Calculated properties

According to PBE+D3(BJ), MoSeTe [P-3m1] has an atomic volume of 21.9 A^3/atom.
According to DFT-HSE06, ordered Ba0.5Sr0.5Hf0.5Zr0.5O3 [C2/c] (remark: doubtful: it includes the strain energy of another functional's geometry) has an excess enthalpy over a mechanical mixture of Cmcm BaSrHf2O6 and Cmcm BaSrZr2O6 of 0.174 meV/atom.
According to HSE06@PBE, HfSnS4 [Imma] has a calculated E_g (direct) of 1.080 eV.
According to SevenNet-l3i5 (machine-learned potential), B2 TiCo(110) surface [Pm-3m] (film thickness 4.2 Å) has a surface energy per unit area of 1.52 J m-2.
At the DFT-PBE level, the (10-10) surface of IrCuAl2 [P63mc] (10.8 Å film) (remark: doubtful: it includes the strain energy of another functional's geometry) shows a surface energy per unit area of 1.85 J m-2.
According to DFT-PBE, Ga substituting for Sn (site 1 of 2) in Sn2GeSiO8 [Cmm2] (1 in 8) has a lattice parameter along the a axis of 6.466 angstrom, a b lattice parameter of 6.483 angstrom, a c of 6.032 angstrom, an average distance from the dopant site to its 6 nearest neighbors of 2.007 angstrom and a relative change in volume per atom of -1.024 %.
According to DFT-PBE, the (001) face of HfO2 (hafnium dioxide) [Pbca] (film thickness 5.1 Å) has an ionisation energy of 7.13 eV.
According to DFT-r2SCAN, a neutral Mn vacancy in Sc2MnSe4 [Fd-3m] (28-atom cell) has a total spin magnetic moment of the cell of 13 μ_B and a largest atomic spin magnetic moment of 4.294 μ_B.
According to DFT-r2SCAN, ordered Ga0.4Al0.6P0.8As0.2 [Cm] (remark: doubtful: it includes the strain energy of another functional's geometry) has a heat of formation of -0.63 eV/atom.
According to DFT-PBE, a neutral vacancy on the Zr sublattice in ordered Zr0.5Ti0.5Si [Pmc21] (32-site supercell, all Δμ = 0 relative to the elemental phases) (remark: doubtful: it includes the strain energy of another functional's geometry) has a defect formation energy of 3.44 eV.
According to DFT-PBE, ScGaO3 [C2/m] has a heat of formation of -2.70 eV/atom.
According to revPBE, InGaAlAs3(11-20) surface [P3m1] (film thickness 6.2 Å) has an ionisation energy of 4.94 eV.